DFT results

Calculations on a stack of Si3N4 on Si(001) (interface 2) with r²SCAN (remark: one small model of the interface; the same calculation in HSE06 missed its lab check) yield a hole barrier from Si into amorphous Si3N4 (VBM of Si minus VBM of amorphous Si3N4) of 1.09 eV and a conduction band minimum of amorphous Si3N4 relative to the Si conduction band minimum of 1.70 eV.
Calculations on clean C54-TiSi2(001) with adsorbed SiH2 (molecular adsorption, coverage 0.64 nm⁻²) with optB88-vdW (remark: not checked against measurements; the thin slab distorts; the surface is metastable, as it has a lower form) yield a binding energy to the surface (negative if bound) of -3.42 eV.